crystal, symmetry, functional, frequency of the strongest IR mode [1/cm], intensity of the strongest IR band [km/mol], total integrated IR intensity [km/mol], highest infrared-active longitudinal optical mode frequency [1/cm]
Ba3Sn2, #96, r²SCAN, 92, 180, 718, 142
BaAg2F6, #162, PBEsol+U, 385, 527, 1867, 464